{"formula": "the reaction SiH2I2* → SiHI2* + H* on Si-terminated NbSi2(10-12) precovered with 16.3 F per nm²", "case": "1.53 nm² cell", "xc": "RPBE//rev-vdW-DF2", "remark": "the layer has a lower arrangement that the search missed; the surface itself rearranges; the layer rearranges into a higher form than its reference, and a lower one may exist; may include a further rebuilding of the surface; only an estimate, as no saddle converged", "energy of the transition state relative to the gas-phase reactant [eV]": 2.81}
{"formula": "elementary step Rh(CH2CHCH2)3* → Rh(CH2CHCH2)2(CH2CHCH)* + H* on H-covered Rh(111) with 5.1 preadsorbed H atoms per nm²", "case": "surface cell area 1.57 nm²", "xc": "RPBE//rev-vdW-DF2", "remark": "the barrier may be far too high, as the path may not begin at the reactant's lowest pose; the barrier may be too low, as DFT didn't follow the whole path; any barrier to entering the layer is left out", "energy of the transition state relative to the gas-phase reactant [eV]": 0.92}
{"formula": "reaction SiCl4* → SiCl3* + Cl* on Si-terminated tetragonal WSi2(112) precovered with 9.6 CO per nm²", "case": "surface cell area 1.24 nm²", "xc": "r2SCAN+rVV10//rev-vdW-DF2", "remark": "the same calculation in rev-vdW-DF2 missed its lab check on clean surfaces' barriers; the layer has a lower arrangement that the search missed; the barrier may be too high, as the path starts above the reactants' lowest state; the surface itself rearranges; counts from the reactant's rearranged layer; the top may be too high, as its layer is in a higher form than the reactant's; the search may have missed a lower arrangement of the layer; may include a further rebuilding of the surface; the layer is metastable; the barrier may be too low, as DFT didn't follow the whole path", "energy of the transition state relative to the gas-phase reactant [eV]": 1.52}
{"formula": "splitting of surface-bound HI into hydrogen and iodine adatoms on the (0001) face of ruthenium precovered with 11.8 fluorine atoms per square nanometer", "case": "surface cell area 1.02 nm²", "xc": "optB88-vdW//rev-vdW-DF2", "remark": "the same calculation in rev-vdW-DF2 missed its lab check on clean surfaces' barriers; any barrier to entering the layer is left out", "energy of the transition state relative to the gas-phase reactant [eV]": 0.04}
{"formula": "reaction Ir(C2H4)2(acac)* → Ir(C2H4)(acac)* + C2H4* on Ir(211) precovered with 2.2 B per nm²", "case": "1.82 nm² cell, acac: acetylacetonate", "xc": "RPBE//rev-vdW-DF2", "remark": "DFT didn't follow the whole path", "energy of the transition state relative to the gas-phase reactant [eV]": -0.33}
{"formula": "SiH3CH3* dissociation into SiH2CH3* and H* on Si-terminated Mo3Si(110) with 17.7 preadsorbed F atoms per nm²", "case": "surface cell area 1.35 nm²", "xc": "RPBE//rev-vdW-DF2", "remark": "the surface itself rearranges; the layer rearranges into a higher form than its reference, and a lower one may exist", "energy of the transition state relative to the gas-phase reactant [eV]": 3.27}
{"formula": "the reaction Mo(acac)3* → Mo(acac)2* + acac* on Mo(110) precovered with 4.6 CH3 per nm²", "case": "1.75 nm² cell, acac: acetylacetonate", "xc": "r2SCAN+rVV10//rev-vdW-DF2", "remark": "the same calculation in rev-vdW-DF2 missed its lab check on clean surfaces' barriers; any barrier to entering the layer is left out", "energy of the transition state relative to the gas-phase reactant [eV]": -1.97}
{"formula": "reaction AlCl3* → AlCl2* + Cl* on Al/Sc-terminated Al3Sc(111) precovered with 2.5 (MeCp) per nm²", "case": "surface cell area 2.03 nm²", "xc": "RPBE//rev-vdW-DF2", "remark": "the saddle has no imaginary mode on a rigid slab; the surface itself rearranges; the layer rearranges into a higher form than its reference, and a lower one may exist; may include a further rebuilding of the surface", "energy of the transition state relative to the gas-phase reactant [eV]": 0.23}
{"formula": "the reaction Si3H8* → SiH3SiH2* + SiH3* on Si-terminated C54-TiSi2(111) precovered with 10.3 CH3 per nm²", "case": "1.36 nm² cell", "xc": "rev-vdW-DF2", "remark": "this method missed its lab check on clean surfaces' barriers; the layer has a lower arrangement that the search missed; the surface itself rearranges; may include a further rebuilding of the surface; only an estimate, as no saddle converged", "energy of the transition state relative to the gas-phase reactant [eV]": 2.54}
{"formula": "reaction Al(CH3CH(CH2)CH3)2(Cp)* → Al(CH3CH(CH2)CH3)(Cp)* + CH3CH(CH2)CH3* on Al-terminated D023-ZrAl3(110)", "xc": "RPBE//rev-vdW-DF2", "remark": "the top lies below the separated reactants or products", "energy of the transition state relative to the gas-phase reactant [eV]": 0.53}
{"formula": "reaction AlH3(N(CH3)3)* → AlH2(N(CH3)3)* + H* on Al-terminated γ-TiAl(110) precovered with 3.7 N(CH3)2 per nm²", "case": "surface cell area 1.37 nm²", "xc": "r2SCAN+rVV10//rev-vdW-DF2", "remark": "the same calculation in rev-vdW-DF2 missed its lab check on clean surfaces' barriers; the layer rearranges into a higher form than its reference, and a lower one may exist; the slab's lower magnetic state isn't used", "energy of the transition state relative to the gas-phase reactant [eV]": -1.55, "energy of the transition state less that on the clean surface, both relative to the gas [eV]": 0.39}
{"formula": "reaction Co(tmeda)Cl2* → CoCl2* + tmeda* on Si-terminated CoSi2(111) precovered with 8.1 H per nm²", "case": "1.49 nm² cell, tmeda: tetramethylethylenediamine", "xc": "optB88-vdW//rev-vdW-DF2", "remark": "the same calculation in rev-vdW-DF2 missed its lab check on clean surfaces' barriers; the layer has a lower arrangement that the search missed", "energy of the transition state relative to the gas-phase reactant [eV]": -2.04}